{"compound": "MnPt2Sn", "space_group": "Fm-3m, no. 225", "method": "DFT-PBEsol", "remark": "doubtful: the cell is unstable against strain in DFT", "elastic constant C11 [GPa]": 164.2, "elastic constant C12 [GPa]": 189.1, "elastic constant C44 [GPa]": 67.66}
{"compound": "TaIr", "space_group": "Pm-3m, no. 221", "method": "DFT-PBEsol", "remark": "doubtful: the cell is unstable against strain in DFT", "elastic constant C11 [GPa]": 128.8, "elastic constant C12 [GPa]": 361.3, "elastic constant C44 [GPa]": 73.40}
{"compound": "Fr3Rb2AgSbP", "space_group": "R3m, no. 160", "method": "PET-MAD-S 1.6 (machine-learned potential)", "elastic constant C11 [GPa]": 24.00, "elastic constant C12 [GPa]": 18.18, "elastic constant C13 [GPa]": 5.29, "elastic constant C33 [GPa]": 30.06, "elastic constant C44 [GPa]": -5.73}
{"compound": "RbNbO3", "space_group": "R3m", "method": "MACE-MPA-0 (machine-learned potential)", "remark": "doubtful: the cell is unstable against strain in DFT", "elastic constant C11 [GPa]": 163.8, "elastic constant C12 [GPa]": 55.25, "elastic constant C13 [GPa]": 27.94, "elastic constant C33 [GPa]": 180.2, "elastic constant C44 [GPa]": 18.71}
{"compound": "BaY2N2", "space_group": "I4/mmm", "method": "SevenNet-l3i5 (machine-learned potential)", "elastic constant C11 [GPa]": -43.91, "elastic constant C12 [GPa]": 256.7, "elastic constant C13 [GPa]": 18.39, "elastic constant C33 [GPa]": 24.91, "elastic constant C44 [GPa]": 10.99}
{"compound": "YZn2O6", "space_group": "P-31m, no. 162", "method": "PET-OMat-S (machine-learned potential)", "remark": "doubtful: it relaxed to a cell whose proportions differ from the given one's by over 8%", "elastic constant C11 [GPa]": 81.95, "elastic constant C12 [GPa]": 145.6, "elastic constant C13 [GPa]": 70.91, "elastic constant C33 [GPa]": 84.21, "elastic constant C44 [GPa]": 42.32}
{"compound": "In3RbNa2BiAs", "space_group": "P3m1", "method": "PET-MAD-S 1.6 (machine-learned potential)", "elastic constant C11 [GPa]": -92.42, "elastic constant C12 [GPa]": 141.8, "elastic constant C13 [GPa]": 2.70, "elastic constant C33 [GPa]": 38.22, "elastic constant C44 [GPa]": -17.98}
{"compound": "ordered Zn2Sn0.5Si0.5O4", "space_group": "P3m1, no. 156", "method": "SevenNet-l3i5+D3(BJ) (machine-learned potential)", "elastic constant C11 [GPa]": 47.73, "elastic constant C12 [GPa]": 177.6, "elastic constant C13 [GPa]": 84.49, "elastic constant C33 [GPa]": 274.2, "elastic constant C44 [GPa]": 0.92}
{"compound": "CoMo2Ru3", "space_group": "P-6m2, no. 187", "method": "SevenNet-0 (machine-learned potential)", "elastic constant C11 [GPa]": 287.8, "elastic constant C12 [GPa]": 304.9, "elastic constant C13 [GPa]": 207.1, "elastic constant C33 [GPa]": 343.2, "elastic constant C44 [GPa]": 16.10}
{"compound": "Co2AuCu2In", "space_group": "P3m1, no. 156", "method": "PET-OMat-S (machine-learned potential)", "elastic constant C11 [GPa]": 213.9, "elastic constant C12 [GPa]": 111.9, "elastic constant C13 [GPa]": 79.48, "elastic constant C33 [GPa]": 245.6, "elastic constant C44 [GPa]": 27.48}
{"compound": "Cu2Al3", "space_group": "I4/mmm, no. 139", "method": "MACE-MPA-0 (machine-learned potential)", "elastic constant C11 [GPa]": 131.7, "elastic constant C12 [GPa]": 91.23, "elastic constant C13 [GPa]": 83.16, "elastic constant C33 [GPa]": 118.9, "elastic constant C44 [GPa]": -10.45}
{"compound": "In3B2P5", "space_group": "P4/mmm, no. 123", "method": "PET-OMat-S (machine-learned potential)", "elastic constant C11 [GPa]": 139.9, "elastic constant C12 [GPa]": 39.07, "elastic constant C13 [GPa]": 44.81, "elastic constant C33 [GPa]": 80.03, "elastic constant C44 [GPa]": -2.04}
{"compound": "B2Al3N3P2", "space_group": "R3m, no. 160", "method": "SevenNet-0 (machine-learned potential)", "elastic constant C11 [GPa]": 112.4, "elastic constant C12 [GPa]": 221.9, "elastic constant C13 [GPa]": 98.03, "elastic constant C33 [GPa]": 346.2, "elastic constant C44 [GPa]": 44.25}
{"compound": "Ta5Cr4", "space_group": "I4/mmm, no. 139", "method": "SevenNet-0 (machine-learned potential)", "elastic constant C11 [GPa]": 241.9, "elastic constant C12 [GPa]": 203.2, "elastic constant C13 [GPa]": 205.3, "elastic constant C33 [GPa]": 293.3, "elastic constant C44 [GPa]": 20.48}
{"compound": "ordered ScAgTe1.75Se0.25", "space_group": "R3m, no. 160", "method": "PET-OMAD-S (machine-learned potential)", "elastic constant C11 [GPa]": 84.25, "elastic constant C12 [GPa]": 33.48, "elastic constant C13 [GPa]": 42.01, "elastic constant C33 [GPa]": 90.41, "elastic constant C44 [GPa]": -25.45}
{"compound": "MnCo2PtNi4", "space_group": "P4/mmm, no. 123", "method": "DFT-PBEsol", "elastic constant C11 [GPa]": 286.0, "elastic constant C12 [GPa]": 187.8, "elastic constant C13 [GPa]": 160.9, "elastic constant C33 [GPa]": 310.6, "elastic constant C44 [GPa]": 143.3, "Poisson's ratio (Hill average)": 0.290}